Simulation summary

At the r2SCAN meta-GGA level, LuAl23B48 (space group R-3m, #166) shows a heat of formation of -0.07 eV atom⁻¹.

At the r2SCAN meta-GGA level, CaScHf3N5 (space group C2/m, #12) shows a heat of formation of -1.94 eV atom⁻¹.

At the r2SCAN meta-GGA level, KBa7Bi3Se3 (space group R3) shows a heat of formation of -1.58 eV atom⁻¹.

At the r2SCAN meta-GGA level, LuCuSe2 (space group Pnma, #62) shows a heat of formation of -1.35 eV atom⁻¹.

According to r2SCAN meta-GGA, Ba2SrMoO6 (space group P21/c, #14) has a heat of formation of -2.87 eV atom⁻¹.

According to r2SCAN meta-GGA, Na3Sb2Te2O12F (space group Cm) has a heat of formation of -1.59 eV atom⁻¹.

According to r2SCAN meta-GGA, ScHf7W4C12 (space group Pm, #6) has a heat of formation of -0.74 eV atom⁻¹.

At the r2SCAN meta-GGA level, Nb2CN (space group I41/amd) shows a heat of formation of -0.90 eV atom⁻¹.

At the HSE06 hybrid DFT level, BaGe3O7 (space group P21, #4) shows a heat of formation of -1.98 eV atom⁻¹.

According to r2SCAN+U, La4Ni3O8 (space group I4/mmm) has a heat of formation of -2.72 eV atom⁻¹.

According to r2SCAN+rVV10, AsTe3 (space group R-3m, #166) has a heat of formation of 0.10 eV atom⁻¹.

According to r2SCAN meta-GGA, WSi2N4 (space group P63/mmc) has a heat of formation of -1.08 eV atom⁻¹.